Q: What does r2SCAN+rVV10 with HSE06 band edges give for Cd on Ag's site in CsAg5Te3 in P42/mnm (site 4g at 0.18 0.82 0, in the growth that favours it most)?
A: The energy of defect formation with the Fermi level at the gap centre is 0.27 eV.

Task: estimate the r2SCAN result for Fe7Ca2O11 in C2/m, #12.
Answer: first-neighbor distance r(Fe–O) 1.89 angstrom and first-neighbor distance r(Ca–O) 2.32 angstrom

Q: What does r2SCAN with HSE06 band edges give for V_{La} in BiLa3O6 in R-3, #148 (remark: further charges may be stable)?
A: The no. of unpaired electrons for defect charge -2 is 1 and the no. of unpaired electrons for defect charge -3 is 0.00.

Task: estimate the r2SCAN+U result for Ta2MnZn2O8 in C2/c, #15.
Answer: net magnetization 0.00 Bohr magnetons per atom

Q: What does HSE06 give for Ge on Zr's site next to La on Zr's site in monoclinic ZrO2 in P21/c?
A: The metastable (-/2-) defect level above the top of the valence band is 4.47 eV, the metastable (-/2-) defect level below the bottom of the conduction band is 0.74 eV, the metastable (2-/3-) defect level above the top of the valence band is 3.67 eV and the metastable (2-/3-) defect level below the bottom of the conduction band is 1.53 eV.

Task: estimate the r2SCAN result for the (10-10) facet of Sn3Ba in P6_3/mmc, #194 (outermost layer Ba, subsurface Sn).
Answer: surface relaxation Δz of the outer Ba atoms (relative to the slab center, outward positive) -0.31 angstrom

Q: What does r2SCAN give for the (101) surface of Ba2MgGe2O7 in P-421m (ending in O (out of GeO) over Ba, 2 O, Ge (out of GeO) and MgO)?
A: The filled surface-state level above Ev is 0.65 eV and the direction-averaged surface stress (tensile positive) is 0.0 N/m.

Q: What does r2SCAN give for the (1 0 -1) facet of LaAsO3 in P2_1/m, #11 (outermost layer As, subsurface 2 O, from the bulk band edges)?
A: The electron affinity (EA) is 2.58 eV.

Q: What does HSE06 give for Zr on Y's site in YAgTe2 in P-421m?
A: The (+/0) defect level above the top of the valence band is 0.71 eV and the (+/0) defect level below the bottom of the conduction band is 0.74 eV.

Task: estimate the r2SCAN+rVV10 result for WO8P2 in Pnma, #62.
Answer: vertical distance between the top and bottom atoms of a layer 8.44 angstrom, interlayer spacing in the crystal 8.18 angstrom and d_min (interlayer, atom to atom) 2.75 angstrom

Task: estimate the r2SCAN with HSE06 band edges result for F_{O} in Ti2BaO5 in Pnma, #62 (4c lattice site at (0.1, 0.25, 0.92) in reduced coordinates) (remark: further charges may be stable).
Answer: zero-phonon transition energy for hole capture by the q = 0 defect 3.83 eV, reorganisation energy λ for hole capture by a centre of charge 0 0.83 eV, average vibrational quantum for hole capture by a center of charge 0 85 meV, Huang–Rhys factor S (lower bound, hole capture, q = 0) 9.7, crossing-point barrier for nonradiative multiphonon hole capture by the center in charge state 0 2.74 eV and emission maximum assuming radiative hole capture by a center of charge 0 3.01 eV

Q: What does r2SCAN give for the N_{P}-O_{P} complex in cubic InP in F-43m, #216?
A: The (+/0) defect level above the top of the valence band is 0.84 eV and the (0/-) defect level above the top of the valence band is 0.97 eV.